Computed values

Calculations on the (110) surface of Rh2Cu5 (C2/c) (8.3 Å film) with mBEEF yield a density of states within about 0.2 eV of the Fermi level of 0.924 states/eV per atom.

Calculations on the (110) surface plane of Zr₂Ag₃ (I4/mmm, tetragonal) (9.5 Å thick film) with DFT (PBEsol) yield a density of states within about 0.2 eV of the Fermi level of 0.769 states/eV per atom.

With WC, we obtain for the (100) surface plane of LaZnAl (Imm2, orthorhombic) (9.2 Å thick film) a density of states within about 0.2 eV of the Fermi level of 0.753 states/eV per atom.

With optB86b-vdW, we obtain for La₃GeS₂ (P-3m1, trigonal) a density of states within about 0.2 eV of the Fermi level of 0.466 states/eV per atom.

Calculations on the (110) surface plane of V₂Ru₂Ga (Cmcm, orthorhombic) (8.9 Å thick film) with DFT (PBEsol) yield a density of states within about 0.2 eV of the Fermi level of 0.833 states/eV per atom.

With DFT (PBEsol), we obtain for CrPd₄ (I4/m, tetragonal) (remark: not the ground state) a density of states within about 0.2 eV of the Fermi level of 1.290 states/eV per atom, a spin polarisation near the Fermi level of 57.96 % and a largest spin moment on one atom of 2.873 μB.

Calculations on cubic Mn₂FeGa with HSE06 hybrid DFT yield a density of states within about 0.2 eV of the Fermi level of 0.633 states/eV per atom, a spin polarisation near the Fermi level of -60.33 % and a largest spin moment on one atom of 3.586 μB.

With r2SCAN meta-GGA, we obtain for Zr₂Ta₂MoC₅ (Imm2, orthorhombic) a density of states within about 0.2 eV of the Fermi level of 0.316 states/eV per atom.

With MS-PBEl, we obtain for CaPtGa (P-6m2, hexagonal) a density of states within about 0.2 eV of the Fermi level of 0.552 states/eV per atom and a mean Fermi velocity of 6.579 10⁵ m/s.

Calculations on the (010) surface plane of Y₆BSe₃S₂ (C2/m, monoclinic) (11.7 Å thick film) with DFT (PBEsol) yield a density of states within about 0.2 eV of the Fermi level of 0.457 states/eV per atom.

With MGGAC, we obtain for the (10-10) surface plane of Y₂ZrZn₃ (P-3m1, trigonal) (16.8 Å thick film) a density of states within about 0.2 eV of the Fermi level of 0.845 states/eV per atom.

With HSE06 hybrid DFT, we obtain for the (100) surface plane of Nb₈In (I4/mmm, tetragonal) (4.9 Å thick film) (remark: doubtful) a density of states within about 0.2 eV of the Fermi level of 0.630 states/eV per atom.

Calculations on the (001) surface plane of Ca₃InGa (Cmcm, orthorhombic) (10.5 Å thick film) with HSE06 hybrid DFT yield a density of states within about 0.2 eV of the Fermi level of 0.502 states/eV per atom.

Calculations on the (001) surface plane of Ag₄SnSe₅ (I4/m, tetragonal) (10.9 Å thick film) with HISS yield a density of states within about 0.2 eV of the Fermi level of 0.344 states/eV per atom.

Calculations on the (110) surface plane of Ti₂WRu (P4/mmm, tetragonal) (10.9 Å thick film) with HSE06 hybrid DFT yield a density of states within about 0.2 eV of the Fermi level of 0.871 states/eV per atom.

Calculations on the (010) surface plane of RhCu₅Al₆ (Cmmm, orthorhombic) (12.6 Å thick film) with GAM yield a density of states within about 0.2 eV of the Fermi level of 0.253 states/eV per atom.

Calculations on the (101) surface plane of TaCo₄Al₅ (P4/mmm, tetragonal) (11.1 Å thick film) with r2SCAN meta-GGA yield a density of states within about 0.2 eV of the Fermi level of 0.592 states/eV per atom.

Calculations on the (001) surface plane of CrIr₄ (I4/m, tetragonal) (3.8 Å thick film) with LDA+SOC yield a density of states within about 0.2 eV of the Fermi level of 1.685 states/eV per atom, a largest spin moment on one atom of 2.610 μB and a largest orbital moment on one atom, in size of 0.021 μB.

Calculations on the (100) surface plane of TiFe₂Al₅ (I4/mmm, tetragonal) (9.8 Å thick film) with HSE06 hybrid DFT yield a density of states within about 0.2 eV of the Fermi level of 0.221 states/eV per atom, a spin polarisation near the Fermi level of -3.98 % and a largest spin moment on one atom of 2.946 μB.

With r2SCAN meta-GGA, we obtain for the (100) surface plane of NiAg₂Cu₄ (I4mm, tetragonal) (6.9 Å thick film) a density of states within about 0.2 eV of the Fermi level of 0.430 states/eV per atom.

Calculations on the (001) surface plane of MgPd₂As (Pnma, orthorhombic) (14.0 Å thick film) with r2SCAN meta-GGA yield a density of states within about 0.2 eV of the Fermi level of 0.406 states/eV per atom.

With r2SCAN meta-GGA, we obtain for a sheet of Cu2Sb2Se5 (C2/m) (2 layers) a density of states within about 0.2 eV of the Fermi level of 0.536 states/eV per atom.

Calculations on a film with its surfaces parallel to the (001) planes of Mg₂Pd₄Sn₃ (approximately 9 Å in thickness, {0001}-oriented in the parent hexagonal frame, silicon in place of the outermost tin) with optB88-vdW yield a density of states within about 0.2 eV of the Fermi level of 0.430 states/eV per atom.

Calculations on the (101) surface plane of Sr₂Sb₂Te (I4/mmm, tetragonal) (16.6 Å thick film) with MS0 (remark: doubtful) yield a density of states within about 0.2 eV of the Fermi level of 0.097 states/eV per atom.